| Compound | Case | Functional | Remark | Stable charge with the Fermi level at the VBM of amorphous In3GaZn2O8 [e] | Stable charge with the Fermi level at the CBM of amorphous In3GaZn2O8 [e] |
|---|---|---|---|---|---|
| Zn on Al's site near the interface of amorphous Al2O3 on amorphous In3GaZn2O8 | 1.2 Å into the amorphous Al2O3 from interface 2, at a site bonded to 4 O | HISS | one site in one model; shallow levels aren't counted | 1 | -1 |